Calculated properties

monoclinic BaSrTi$_{2}$O$_{6}$ in Cm, monoclinic / GGA-PBEsol / lattice constant a 7.949 Å / lattice constant b 7.855 Å / lattice constant c 3.934 Å
orthorhombic CoNiSi$_{2}$ in Pmc2$_{1}$, orthorhombic / GGA-PBEsol / lattice constant a 3.105 Å / lattice constant b 5.750 Å / lattice constant c 5.194 Å / density 6.224 g/cm³ / mean distance to the nearest neighbour 2.256 Å / shortest distance between two atoms 2.240 Å